Simulation summary

1. TiPtZn2 [F-43m, #216]: r2SCAN plasma frequency ω_p 2.20 eV, Fermi-surface rms average of v_F 2.45 ×10⁵ m/s, ρλ 29.7 ×10⁻¹⁶ Ω m²
2. SrNiF4 [Cmcm, #63]: r²SCAN+U m_e* 11.00 m0
3. CoCrS2 [P-4m2, #115]: r²SCAN+rVV10 optical absorption per unit volume of a small spherical particle in water between 400 and 700 nm 12 μm²/μm³, optical absorption per unit volume of a small spherical particle in water between 700 and 1350 nm 4.6 μm²/μm³
4. NbO2F [Cc, #9]: r2SCAN elastic constant C11 55.0 GPa, elastic constant C12 -32.9 GPa, elastic constant C13 4.2 GPa, elastic constant C22 78.7 GPa, elastic constant C23 28.9 GPa, elastic constant C33 131 GPa